Task: estimate the HSE06 hybrid DFT result for the B_Si–Zn_Si center in c-Si (charge 0, spin 1/2, about Cs symmetry, nucleus: Si with 4 Si at 2.35 to 2.37 Å, 2.35 Å from the atom with the most spin, mean of 2 alike) (remark: the ground state is unsure; probably depends on the cell's size).
Answer: net spin within the atom's Voronoi cell 0.038 electrons, atomic s spin population ρs (PAW sphere) 0.001 electrons, atomic p spin population ρp (PAW sphere) 0.014 electrons and atomic d spin population ρd (PAW sphere) 0.003 electrons

Q: What does r2SCAN on HSE06 geometries give for Ni_Si in 4H-SiC (P63mc) (4H polytype, charge -2, spin 1, on the hexagonal site of Si, about C3v symmetry, nucleus: Si with 4 C at 1.82 to 1.91 Å, 3.1 Å from the atom with the most spin, mean of 3 alike)?
A: The net spin within the atom's Voronoi cell is 0.001 electrons.